Computed values

[HSE03] ordered Hf₀.₂₅Zr₀.₂₅Ti₀.₅O₂ in Pmmm: calculated energy gap = 3.1 eV
[DFT (PBEsol)] C49 TiSi₂(001) surface in Cmcm, slab thickness = 5.3 Å: ⟨dNN⟩ = 2.476 Å, film thickness t from the outermost nuclear positions = 3.747 Å, shortest interatomic distance = 2.374 Å
[DFT (PBEsol)] AlN(110) surface in Fm3̄m, slab thickness = 4.3 Å: surface energy γ = 3.7 J/m2
[r2SCAN+rVV10] SnSi₂CGe₂ in Imm2 (remark: doubtful: it includes the strain energy of another functional's geometry): formation energy = 0.2 eV per atom
[HSE06@PBE] ordered LiTa₀.₅Nb₀.₅O₃(112̄0) surface in R3̄, slab thickness = 7.8 Å (remark: doubtful: the cell's symmetry or starting geometry may have kept it from a lower structure): VBM depth below vacuum = 8.1 eV
[DFT (PBEsol)] Li₂Sr₂CTe(100) surface in Pmn2₁, slab thickness = 4.1 Å: VBM depth below vacuum = 2.2 eV
[B3PW91] ordered AlSb₀.₇₅As₀.₂₅ in P4̄3m: calculated energy gap = 1.9 eV
[DFT (PBE)] Be₃ZnSTe₃ in R3m: harmonic mean of the directional hole effective masses = 0.312 m_0, arithmetic mean of the Voigt and Reuss shear moduli = 37.49 GPa, modulus of elasticity (Hill average) = 92.72 GPa, elastic constant C11 = 113.4 GPa, elastic constant C12 = 32.55 GPa, elastic constant C13 = 28.86 GPa
[DFT-LDA] ordered Cd₀.₅Zn₀.₅Se₀.₅Te₀.₅ in P3m1, bismuth replacing tellurium (site 3 of 3), 1/9 substitution (remark: doubtful: the moment doesn't fit the electron count, so bands are partly filled on this k-mesh): M_tot per cell = 0.537 μB, largest local magnetic moment (spin contribution) = 0.142 μB
[DFT (PBEsol)] TiTaAl₄ in Amm2, neutral titanium vacancy, 36 atoms per supercell, pure elements as reference: formation energy E_f = 2.0 eV
[DFT (PBEsol)] MnCoPtNi(110) surface in Pmm2, slab thickness = 6.4 Å: density of electronic states g(E) within roughly 0.2 eV on either side of the Fermi level = 1.138 states/eV per atom, spin polarization near EF = -42.68 %, largest local magnetic moment (spin contribution) = 3.574 μB
[PBE+U] LaAuO2 in R-3m, Ni substituting for Au, 25% Ni: M_tot per cell = 1 μB, largest local magnetic moment (spin contribution) = 0.925 μB